Calculated properties

compound; symmetry; system; theory; remark; result
LuGe2NbO8; I-4; -; PBEsol; -; enthalpy of formation -2.42 eV/atom
InAl₂NP₂; #119; -; PBEsol; without LO-TO splitting; highest-frequency Γ mode without LO–TO splitting 483 1/cm
RbNaMg₂P₂; #99; -; PET-MAD-S 1.6+D3(BJ) (machine-learned potential); -; "G_VRH 18.76 GPa; aggregate Young's modulus Y (VRH) 45.68 GPa; C11 84.79 GPa; C12 4.87 GPa; C13 15.90 GPa; C33 26.94 GPa"
Sn₅GeSi₄C₂; #8; (001) in-plane biaxial strain of +1%; r2SCAN; -; lowest Γ-point phonon frequency excluding acoustic modes (imaginary reported as negative) 64.98 1/cm
Al₃P₂As; #119; at 3 gigapascals; DD-RSH-CAM; -; calculated direct band gap 2.660 eV
HfNb₂Mo₃; #65; same cell size and shape as TaNb₂Mo₃; LDA; -; density of states N(E) averaged over approximately EF ± 0.2 eV 0.888 states/eV per atom
molybdenum trisulfide; #74; -; PBEsol+U; -; volume 18.9 Å^3/atom
Al2B3N4P; Imm2; -; r2SCAN; -; bulk modulus B0 243 GPa
Rh₂CuAl₉; #164; -; PET-OMat-S (machine-learned potential); -; "G_VRH 36.36 GPa; aggregate Young's modulus Y (VRH) 98.58 GPa; C11 161.4 GPa; C12 89.36 GPa; C13 92.83 GPa; C33 152.4 GPa"
potassium diiodoaurate; #194; -; AM05; -; volume 57.8 Å^3/atom
Sc₄S; #166; -; MACE-MPA-0 (machine-learned potential); -; "G_VRH 26.40 GPa; aggregate Young's modulus Y (VRH) 68.79 GPa; C11 105.3 GPa; C12 35.29 GPa; C13 30.80 GPa; C33 118.5 GPa"
Mg₄Se₃Te; #8; uniaxial [010] strain of +1%; LDA; -; "energy relative to the unstrained structure 0.319 meV per atom; axial stress under uniaxial loading (tensile positive) 0.373 GPa"